First-principles data

monoclinic AsB3O6 in C2 by DFT-r2SCAN => average electron effective mass 1.25 mₑ
HfSnS4 in P-3m1, +1.2% biaxial strain in the (0001) plane by PBE+D3(BJ) => total energy per atom referenced to zero strain 3.097 meV atom⁻¹, average in-plane stress (tensile positive) 1.834 GPa
Na2MoO4 in Cmcm by DFT-r2SCAN => minimum optical phonon frequency ω_min at the Γ point (imaginary modes negative) 34.43 1/cm
orthorhombic Mg7PbSe6Te2 in Amm2 by PBE+D3(BJ)+U => average electron effective mass 0.57 mₑ